Simulation summary

When YHg (space group Pm-3m) is calculated with r²SCAN, the mean Bader basin volume (Y) is 17.1 Å³ and the mean Bader basin volume (Hg) is 33.7 Å³.
When W13Mo3 (space group Amm2) is calculated with r²SCAN, the states at Fermi level with spin-orbit coupling is 0.39 per eV per atom.
We ran r²SCAN+rVV10 shifted to the HSE06 gap on Tm2HgSe4 (space group Fd-3m) (remark: 4f levels left out) and found that its refractive index at long wavelengths is 2.84, its electronic permittivity is 8.08, its refractive index at 589 nm is 2.91, its onset of direct absorption at 1 per μm is 0.62 eV, its theoretical onset above band gap is 0.00 eV and its onset of direct absorption at 10 per μm is 2.76 eV.
We ran r²SCAN+rVV10 on Rb3Ac2PuSe6 (space group C2/m) and found that its energy above hull is 7 meV/atom, its cohesive energy is 4.50 eV/atom, its density is 5.72 g/cm³ and its formation energy with spin-orbit coupling is -1.986 eV/atom.
We ran r²SCAN on Sr3Au2Ga4 (space group C2/m) (remark: metallic, and in good metals electrons carry most of the heat) and found that its bulk over shear modulus is 2.27, its longitudinal sound speed is 3.02 km/s, its transverse sound speed is 1.59 km/s, its mean sound speed is 1.78 km/s, its Debye temperature is 180 K and its minimum lattice thermal conductivity is 0.40 W/(m K).
When C7H9N3O (space group P2_1/c) is calculated with r²SCAN+rVV10, the mean Bader charge (C) is 0.25 e, the mean Bader charge (H) is 0.28 e, the mean Bader charge (O) is -1.27 e and the mean Bader charge (N) is -1.00 e.
When C9H11Cd2NO13 (space group P-1) is calculated with r²SCAN+rVV10, the mean Bader basin volume (N) is 12.3 Å³, the mean Bader basin volume (H) is 2.2 Å³, the mean Bader basin volume (Cd) is 14.1 Å³, the mean Bader basin volume (C) is 6.8 Å³ and the mean Bader basin volume (O) is 16.1 Å³.
We ran r²SCAN+rVV10 shifted to the HSE06 gap on Rb3Tl3MgBr8 (space group R-3m) and found that its refractive index at long wavelengths is 1.80, its electronic permittivity is 3.26, its refractive index at 589 nm is 1.85, its birefringence at long wavelengths is 0.027, its birefringence at 589 nm is 0.033 and its Abbe number is 23.
When Sr2VF6 (space group P21/c) is calculated with r²SCAN+U, the bulk modulus is 41 GPa.
When C12H13NO (space group P2_1) is calculated with r²SCAN+rVV10, the gap slope with pressure is -138 meV/GPa, the theoretical gap slope with log volume is 1.68 eV, the theoretical least direct gap slope with log volume is 1.68 eV and the hydrostatic bulk modulus is 12.2 GPa.
When LaMg3Ni8 (space group R3m) is calculated with r²SCAN, the magnetisation is 0.12 T and the spin polarisation at Fermi level is -42 %.
When Cs2Pd2ThTe4 (space group C2/m) is calculated with r²SCAN+rVV10, the quadrupole coupling size (Pd) is 147 MHz, the highest NQR line (Pd) is 39.4 MHz, the field gradient Vzz (Th) is 5.82 ×10²¹ V/m², the field gradient's asymmetry (Th) is 0.41, the quadrupole coupling size (Th) is 438 MHz and the highest NQR line (Th) is 127 MHz.
We ran r²SCAN on Ca6AgZn5 (space group Cmmm) (remark: metallic, and in good metals electrons carry most of the heat) and found that its bulk over shear modulus is 1.55, its longitudinal sound speed is 4.28 km/s, its transverse sound speed is 2.52 km/s, its mean sound speed is 2.79 km/s, its Debye temperature is 286 K and its minimum lattice thermal conductivity is 0.61 W/(m K).
We ran r²SCAN on GdHoCu2O2S2 (space group P4mm) and found that its electron density of states mass is 0.37 m_e, its effective density of conduction states at 300 K is 5.6e+18 per cm³, its distance to the next conduction band of its spin is 0.49 eV, its hole mass is 1.2 m_e, its hole density of states mass is 2.7 m_e and its effective density of valence states at 300 K is 1.1e+20 per cm³.
When La6P3TeSe2 (space group C2/m) is calculated with r²SCAN+rVV10, the formation energy is -2.0 eV per atom.
We ran r²SCAN+U on Ho2CuB4O10 (space group P2_1/c) (remark: 4f levels left out) and found that its energy above hull is 0.0 meV/atom, its density is 6.49 g/cm³ and its net moment without 4f moments is 1 μB per formula unit.
When CrNiPt (space group Imm2) is calculated with r²SCAN, the net magnetic moment is 0.0 μB per atom.
We ran r²SCAN on Hf2As2TeS (space group Imm2) and found that its field gradient Vzz (S) is -1.47 ×10²¹ V/m², its field gradient's asymmetry (S) is 0.07, its quadrupole coupling size (S) is 2.46 MHz and its highest NQR line (S) is 1.23 MHz.
We ran r²SCAN on LaIrAs (space group I41md) and found that its plasma frequency is 3.04 eV, its rms Fermi velocity is 3.95 ×10⁵ m/s, its resistivity times mean free path is 21.8 ×10⁻¹⁶ Ω m², its lowest plasma frequency is 2.64 eV, its highest plasma frequency is 3.23 eV and its resistivity times mean free path along best axis is 19.4 ×10⁻¹⁶ Ω m².
We ran r²SCAN on MgRuIrSn (space group F-43m) and found that its states at Fermi level with spin-orbit coupling is 0.29 per eV per atom.
We ran r²SCAN on CaPt6Ga4 (space group P-6m2) and found that its nearest neighbours (Pt–Ga) is 2.50 Å and its nearest neighbours (Ca–Ga) is 3.16 Å.
When Cs2CoI4 (space group Pnma) is calculated with r²SCAN+U+rVV10, the electrons per atom (filled shells, Cs 5p) is 6.0, the band centre from the valence band top (filled shells, Cs 5p) is -7.32 eV, the electrons per atom (filled shells, Co 3d) is 7.4, the band centre from the valence band top (filled shells, Co 3d) is -3.44 eV, the electrons per atom (filled shells, I 5p) is 5.6 and the band centre from the valence band top (filled shells, I 5p) is -1.10 eV.
We ran r²SCAN+rVV10 on Rb5NbS4Cl2 (space group Amm2) and found that its hole mass (along b) is 1.4 m_e and its hole mass (along c) is 3.3 m_e.
We ran r²SCAN on ErHg2 (space group P6/mmm) and found that its unscreened plasma energy of free electrons is 5.74 eV, its least unscreened plasma energy over polarisations is 4.95 eV, its lowest plasmon is 7.47 eV, its plasmonic quality −ε1/ε2 at 633 nm is 0.28, its sunlight absorbed by an opaque piece is 39 % and its daylight through a 10 nm film is 30 %.